{"compound": "Co₃AlO₆", "space_group": "C2/m", "method": "r²SCAN+U", "plasma frequency [eV]": 0.72, "vF,rms [×10⁵ m/s]": 1.29, "ρλ [×10⁻¹⁶ Ω m²]": 130, "minimum plasma frequency [eV]": 0.21, "max. plasma freq. [eV]": 1.02, "ρ × λ (best axis) [×10⁻¹⁶ Ω m²]": 66.0}
{"compound": "NbPt₉Al₂", "space_group": "P4/mmm", "method": "DFT (r2SCAN)", "average atomic basin volume of niobium from Bader analysis [Å^3]": 11.3, "average atomic basin volume of platinum from Bader analysis [Å^3]": 17.6, "average atomic basin volume of aluminum from Bader analysis [Å^3]": 5.5}
{"compound": "Y₃AsS₆", "space_group": "Cmc2₁", "method": "DFT (r2SCAN)", "average atomic basin volume of yttrium from Bader analysis [Å^3]": 14.8, "average atomic basin volume of arsenic from Bader analysis [Å^3]": 20.1, "average atomic basin volume of sulfur from Bader analysis [Å^3]": 29.0}
{"compound": "C₁₁H₁₆BrClNOPt", "space_group": "P1̄", "method": "r²SCAN+rVV10", "electron effective mass m* [m0]": 4.30}
{"compound": "AgAuSn2", "space_group": "P21/m", "method": "DFT (r2SCAN)", "C_abs/V of a small sphere in water (400–700 nm) [μm²/μm³]": 12, "C_abs/V of a small sphere in water (700–1350 nm) [μm²/μm³]": 2.6}
{"compound": "LiLaO₂", "space_group": "P2₁/c", "method": "r²SCAN+SOC", "valence-band spin-splitting energy [meV]": 0.00, "valence-band linear Rashba/Dresselhaus spin-splitting coefficient [eV Å]": 0.00, "conduction-electron spin splitting [meV]": 0.00, "linear spin-splitting coefficient of the conduction band [eV Å]": 0.00}
{"compound": "AgCuO₂", "space_group": "C2", "method": "r²SCAN+U", "electric field gradient Vzz at Ag [×10²¹ V/m²]": 10.2, "asymmetry parameter of the electric field gradient at Ag": 0.68, "electric field gradient Vzz at Cu [×10²¹ V/m²]": -5.24, "asymmetry parameter of the electric field gradient at Cu": 0.09, "Cu quadrupolar coupling constant CQ (absolute value) [MHz]": 27.9, "frequency of the uppermost Cu NQR line [MHz]": 14.0}
{"compound": "Na₂CeSc₂Se₆", "space_group": "C2/m", "method": "r²SCAN+rVV10", "electric field gradient Vzz at Na [×10²¹ V/m²]": -0.182, "asymmetry parameter of the electric field gradient at Na": 0.21, "Na quadrupolar coupling constant CQ (absolute value) [MHz]": 0.458, "frequency of the uppermost Na NQR line [MHz]": 0.231, "electric field gradient Vzz at Ce [×10²¹ V/m²]": 5.01, "asymmetry parameter of the electric field gradient at Ce": 0.18}